compound & space group & system & theory & remark & 6th shortest V–O interatomic distance [Å] & V–O stretching force constant for the 6th nearest O atom [eV/Å²] \\
\hline
ZnInGaO4 & R3m & V on In's site, ordered model, charge +2 & HSE06 & its small supercell probably lowers the symmetry & 2.16 & -2.4 \\